DFT results

Compound	Space group	Functional	Result
C18H8F2S2	P21/c	r2SCAN+rVV10	calculated min. direct gap 2.54 eV
Cr2Na2S6Ti	C2/m	HSE06 hybrid DFT	calculated min. direct gap 1.86 eV
O6PSrV	P21/c	HSE06 hybrid DFT	calculated min. direct gap 4.18 eV; calculated E_gap with SO coupling 4.08 eV
Cl6K2MnV	P21/c	r2SCAN+U	calculated min. direct gap 2.68 eV
Br4Cl2Zr3	P3m1	HSE06 hybrid DFT	calculated min. direct gap 1.81 eV; calculated E_gap with SO coupling 1.01 eV
CuS3ScSn	Cmc21	HSE06 hybrid DFT	calculated min. direct gap 2.13 eV; calculated E_gap with SO coupling 1.96 eV; calculated lowest direct energy gap with spin–orbit effects 2.12 eV
C26H16CuN4O4	P-1	HSE06 hybrid DFT	calculated min. direct gap 3.39 eV
AgBa2BiO6	C2/m	r2SCAN meta-GGA	calculated min. direct gap 1.02 eV; calculated E_gap with SO coupling 0.86 eV